Within DFT-HSE06, In2AlGaSe6 (P1) is found to have a calculated band gap of 1.97 eV.